Calculations on a MgInGaO$_{4}$(111) slab in P4$_{1}$22 with r2SCAN (remark: may be polar) yield a specific surface energy of 1.62 J m⁻².
With r2SCAN+U, we obtain for a Ba$_{3}$MoO$_{6}$(11$\bar{1}$) slab in P2$_{1}$/c a specific surface energy of 0.63 J m⁻².
Calculations on the (001) surface of AgIn2AsSe2 in I-4m2 with r2SCAN yield a specific surface energy of 0.21 J m⁻².
With r2SCAN, we obtain for a MgSiSbP(001) slab in I2$_{1}$2$_{1}$2$_{1}$ a specific surface energy of 0.67 J m⁻².
Calculations on a Hf$_{4}$AlP(112) slab in I422 with r2SCAN yield a specific surface energy of 2.19 J m⁻².
With r2SCAN+rVV10, we obtain for a ZnBe$_{2}$Te$_{3}$(22$\bar{1}$) slab in Cc a specific surface energy of 0.68 J m⁻².
With r2SCAN+rVV10, we obtain for the (11-20) surface of γ-GaSe in R3m a specific surface energy of 0.84 J m⁻².
With r2SCAN, we obtain for a RaAs$_{8}$(100) slab in P$\bar{1}$ a specific surface energy of 0.44 J m⁻².
Calculations on the (100) surface of Ca3Ni2Sn7 in Cmmm (no spin) with r2SCAN+rVV10 yield a specific surface energy of 0.84 J m⁻².
Calculations on a Ba$_{3}$Zn$_{2}$Ga$_{4}$(0001) slab in P$\bar{6}$m2 with r2SCAN+rVV10 yield a specific surface energy of 0.85 J m⁻².
Calculations on a BaMg$_{2}$Cu(010) slab in Cmcm with r2SCAN yield a specific surface energy of 0.56 J m⁻².
With r2SCAN, we obtain for a Sr$_{3}$Ta$_{2}$O$_{8}$(100) slab in I4$_{1}$/a a specific surface energy of 0.86 J m⁻².